Calculated properties

B2 ScCu / DFT (PBEsol) / electronic DOS in a window of about ±0.4 eV centered on the Fermi energy 0.812 states/eV per atom
Bi7Sb in Pm, #6, mid pair / DFT (PBEsol) (remark: doubtful) / electronic DOS in a window of about ±0.4 eV centered on the Fermi energy 0.217 states/eV per atom
NbWS2Se2 in P-6m2, neutral Se vacancy, 24-atom cell / optB88-vdW / electronic DOS in a window of about ±0.4 eV centered on the Fermi energy 0.381 states/eV per atom
BaSrZn2Ge2 in P-6m2, #187, Y at the Ba position, 1 in every 4 substituted / DFT (PBE) / electronic DOS in a window of about ±0.4 eV centered on the Fermi energy 0.429 states/eV per atom